In4AlPN4 [Imm2]; MS-PBEl; In4AlP5–In4AlN5 mixing energy (Imm2 endmembers as reference) 91.22 meV per atom